Simulation summary

| compound | symmetry | case | method | result |
|---|---|---|---|---|
| K3CrF7 | P4/mbm | no spin | PBEsol | calculated band gap 0.00 eV |
| trigonal In<sub>2</sub>AuSb<sub>3</sub> (indium gold antimonide) | P-3m1, No. 164 | - | r2SCAN+SOC | bulk modulus 53 GPa |